First-principles data

1. rhombohedral RbInO2 (R-3m), +3% [0001] uniaxial strain: r2SCAN+rVV10 volume 15.7 A^3/atom
2. rhombohedral Ga7P2N2Sb3 (R3m): PBEsol volume 20.8 A^3/atom